Simulation summary

formula	symmetry	case	functional	cell volume per atom [Å³ per atom]
PtCoW2	Pmm2	-	r2SCAN+rVV10	14.0
chalcopyrite ZnSiP2	I-42d	-3% uniaxial strain along [110]	AM05	18.5